SnBiSbTe$_4$, freestanding sheet
functional: BLYP
CBM depth below vacuum: 4.04 eV

(100)-oriented CaZn$_3$Ge$_2$ surface (C2/m), 21.5 Å thick layer
functional: vdW-DF3-opt2
vacuum work function: 4.29 eV

CaPdRhGe$_2$ (I$\bar{4}$m2), neutral palladium monovacancy, pure-element reservoirs, 25-atom supercell
functional: r²SCAN
E$_f$: 1.20 eV

(010)-oriented LiSnBr$_3$ surface (P2$_1$/m), 8.6 Å thick layer
functional: GGA-PBEsol
calculated energy gap: 2.92 eV

(100)-oriented SrCaTe$_4$ surface (P4/nbm), 13.7 Å thick layer
functional: GGA-PBEsol
ionization potential: 4.59 eV

AuCu$_2$Sn (Amm2)
functional: SCAN
remark: doubtful: it includes the strain energy of another functional's geometry
formation energy from the elements: 0.01 eV/atom

VW (Pm$\bar{3}$m)
functional: r²SCAN
mean density of states in a window of roughly ±0.4 eV centred on E$_F$: 0.879 states/eV per atom

Zr$_3$S$_2$Se$_4$, freestanding sheet
functional: GGA-PBEsol
CBM depth below vacuum: 5.24 eV

Mg4PdAu2 (R-3m)
functional: r²SCAN
mean density of states in a window of roughly ±0.2 eV centred on E$_F$: 0.304 states/eV per atom

BaSn5Te6 (C2/m), neutral Te vacancy (site 2 of 2), 36-atom cell, from the pure elements
functional: r²SCAN
remark: doubtful
E$_f$: 1.73 eV

CrPt$_2$Al (P4/mmm)
functional: r²SCAN
bulk modulus K: 195 GPa

titanium disulfide, tantalum incorporated on the titanium sublattice in a sheet, 25% Ta-doped
functional: GFN1-xTB (tight binding)
mean density of states in a window of roughly ±0.4 eV centred on E$_F$: 1.229 states/eV per atom